a free-standing (010) film of 2 cation layers cut from antipolar orthorhombic (Pbca) HfO2, indexed on a 10.0 × 5.2 × 5.0 Å cell, bare by r2SCAN+rVV10 (remark: not checked against measurements; the film left that phase as it relaxed, and what it became depends on the search) -> surface excess energy per unit area relative to the parent crystal, averaged over both sides 1.713 J m⁻², relative energy ΔE referenced to monoclinic P21/c bulk 1368.5 meV per cation, abs. face-to-face vacuum-level offset 0.00 eV
isolated slab with 4 metal-atom layers built from bulk P21/c ZrO2 in the (010) orientation, bare by one-shot HSE06 on r2SCAN+rVV10 orbitals and geometries (remark: not checked against measurements; the film left that phase as it relaxed, and what it became depends on the search) -> surface excess energy per unit area relative to the parent crystal, averaged over both sides 1.091 J m⁻², relative energy ΔE referenced to monoclinic P21/c bulk 456.2 meV per cation
t-Hf0.5Zr0.5O2 (001) slab in vacuum (P42/nmc, 6 cation layers), indexed on a 3.6 × 3.6 × 5.2 Å cell, Hf and Zr in alternate planes, with 1 NH3 taken up on each face per 26 Å² cell by PBEsol on r2SCAN+rVV10 geometries (remark: not checked against measurements; the film left that phase as it relaxed, and what it became depends on the search) -> slab energy in excess of the bulk crystal and free NH3 at 0 K, divided by the total area of both surfaces 0.440 J m⁻², energy measured from the monoclinic (P21/c) bulk and a reservoir of free NH3 at 0 K 224.0 meV per cation, reaction energy per NH3 taken up by the bare film (negative if exothermic) -1.527 eV